Simulation summary

Task: estimate the PBE0-D3(BJ)/SMD//B3LYP-D4 with no outer waters and a literature proton hydration energy result for the aqueous equilibrium [Cd(C6H5O7)(H2O)5]⁻ ⇌ [Cd(C6H5O7)(OH)(H2O)]²⁻ + 3 H2O + H⁺ (ligand, in any protonation state: citrate) (remark: the same calculation in ωB97M-V/SMD missed its lab check; the method's mean absolute error on like measurements is 4.1 log units).
Answer: ionisation constant pKa at 25 °C 10.6